Simulation summary

In-P cleavage by aqueous acetic acid in an In(OH)2(H2O)-PH2 cluster representing InP, 3 further explicit waters, etchant at 1 mol/L, a path on which the metal first binds the new group by ωB97M-V/SMD//B3LYP-D4 (remark: this method missed its lab check; includes the metal's uptake of water; the metal may hold too few waters) => Gibbs free energy of the third intermediate (bond intact, new non-water ligand on the metal) relative to the separated reactants at 25 °C -5.9 kJ/mol, Gibbs free energy of the fourth transition state (In-O bond cleavage) relative to the separated reactants at 25 °C 6.1 kJ/mol, free energy of intermediate INT4 relative to the separated reactants, unbroken bond and a new non-water ligand bound to the metal, 25 °C -3.7 kJ/mol, Gibbs free energy of the fifth transition state (In–P bond cleavage) relative to the separated reactants at 25 °C -2.4 kJ/mol, ΔG of the product complex vs. separated reactants (25 °C) -19.0 kJ/mol
the aqueous cleavage of the Si-O bond of Si(OSiH3)F2-OSiH3 (a cluster model of SiO2) by acid hydrolysis with H3O⁺, 6 further explicit waters, etchant at 1 mol/L, associative path by PBE0-D3(BJ)/SMD//B3LYP-D4 (remark: this method missed its lab check; probably too high, as the hydronium must stay beside the bond) => Int3 adduct free energy vs. free reactants (25 °C) 54.9 kJ/mol, Gibbs free energy of the fourth transition state (Si-O bond cleavage) relative to the separated reactants at 25 °C 58.6 kJ/mol, ΔG of the product complex vs. separated reactants (25 °C) 37.9 kJ/mol